Simulation summary

## c-boron nitride, substitutional Ni on the B site, spin-polarized, total moment 2 μB at charge state -1 and 1 μB at charge state -2
HSE06 results
remark: such barriers missed their lab check, and real ones can be far lower
classical barrier to electron trapping by the defect in charge state -1, from configuration-coordinate curves: 0.03 eV
ΔE_b for e⁻ capture (Marcus), initial charge state -1: 0.03 eV

## alpha-Al2O3 (space group R-3c), N on O's site next to a vacancy of O, net spin 1 μB at charge 0 and 0 μB at charge -1
DD-r²SCAN results
remark: such barriers missed their lab check, and real ones can be far lower
classical barrier to electron trapping by the defect in charge state 0, from configuration-coordinate curves: 1.35 eV
ΔE_b for e⁻ capture (Marcus), initial charge state 0: 0.98 eV

## anatase titanium dioxide (space group I4_1/amd), substitutional Fe on the Ti site, spin-polarized, total moment 4 μB at charge state 0 and 5 μB at charge state -1
r²SCAN results
remark: the carrier changes its orbital on the way; the host also self-traps holes; from an extrapolated curve; such barriers missed their lab check, and real ones can be far lower
classical h⁺ capture barrier (CCD curve crossing, q_initial = -1): 0.00 eV

## ordered Hf0.5Zr0.5O2 (space group Pc), O vacancy paired with substitutional La on the Zr site, O position, neighbour shell 1 Hf + 2 Zr averaging 2.11 Å, spin moment 0 μB at q = -1, 1 μB at q = -2
DD-r²SCAN results
remark: one charge is never the lowest (negative U); such barriers missed their lab check, and real ones can be far lower
classical barrier to electron trapping by the defect in charge state -1, from configuration-coordinate curves: 0.00 eV
ΔE_b for e⁻ capture (Marcus), initial charge state -1: 0.01 eV

## gallium nitride (GaN), substitutional Li on the Ga site paired with substitutional B on the Ga site, spin magnetic moments of 1 and 0 μB in charge states +1 and 0, respectively, metastable in charge state +1
HISS results
remark: the same atoms are lower as another defect; such barriers missed their lab check, and real ones can be far lower
classical barrier to electron trapping by the defect in charge state +1, from configuration-coordinate curves: 1.63 eV
ΔE_b for e⁻ capture (Marcus), initial charge state +1: 1.86 eV
classical h⁺ capture barrier (CCD curve crossing, q_initial = 0): 0.00 eV
Marcus activation energy for hole capture by the defect in charge state 0: 0.01 eV

## beta-gallium(III) oxide, substitutional As on the Ga site, on Ga bonded to 6 O at 2.00 Å on average, magnetization 1 μB per cell at charge +1 and 0 μB per cell at charge 0, not the lowest-energy form at charge +1
HSE06 results
remark: one charge is never the lowest (negative U); from an extrapolated curve; such barriers missed their lab check, and real ones can be far lower
classical barrier to electron trapping by the defect in charge state +1, from configuration-coordinate curves: 0.02 eV

## bixbyite In2O3 (space group Ia-3), Ga on In's site next to a vacancy of In, on the In site with 6 O neighbours at a mean 2.18 Å and the In site with 6 O neighbours at a mean 2.19 Å, net spin 1 μB at charge -2 and 0 μB at charge -3, in a metastable form at charge -2
DD-r²SCAN results
remark: one charge is never the lowest (negative U); the host also self-traps holes; from an extrapolated curve; such barriers missed their lab check, and real ones can be far lower
classical h⁺ capture barrier (CCD curve crossing, q_initial = -3): 0.43 eV

## monoclinic hafnia (space group P2_1/c), interstitial H atom paired with substitutional Si on the Hf site, spin-polarized, total moment 1 μB at charge state 0 and 0 μB at charge state -1
DD-r²SCAN results
remark: one charge is never the lowest (negative U); one vibration describes it poorly; the host also self-traps holes; such barriers missed their lab check, and real ones can be far lower
classical h⁺ capture barrier (CCD curve crossing, q_initial = -1): 0.15 eV
Marcus activation energy for hole capture by the defect in charge state -1: 0.00 eV

## 4H-silicon carbide, C interstitial paired with substitutional Mg on the Si site, k configuration on the Si sublattice, M(q = -1) = 1 μ_B, M(q = -2) = 0 μ_B
r²SCAN results
remark: such barriers missed their lab check, and real ones can be far lower
classical barrier to electron trapping by the defect in charge state -1, from configuration-coordinate curves: 0.00 eV
ΔE_b for e⁻ capture (Marcus), initial charge state -1: 0.00 eV
Marcus activation energy for hole capture by the defect in charge state -2: 1.53 eV

## IGZO (InGaZnO4) (space group P2/m), substitutional Sn on the Ga site paired with substitutional Li on the Zn site, cation-ordered structure, total magnetic moment 1 μB for q = +1 and 0 μB for q = 0
HISS results
remark: such barriers missed their lab check, and real ones can be far lower
classical barrier to electron trapping by the defect in charge state +1, from configuration-coordinate curves: 0.62 eV

## monoclinic zirconium dioxide (space group P2_1/c), substitutional Cu on the Zr site, spin-polarized, total moment 1 μB at charge state -2 and 0 μB at charge state -3
HISS results
remark: such barriers missed their lab check, and real ones can be far lower
classical barrier to electron trapping by the defect in charge state -2, from configuration-coordinate curves: 0.01 eV
ΔE_b for e⁻ capture (Marcus), initial charge state -2: 0.01 eV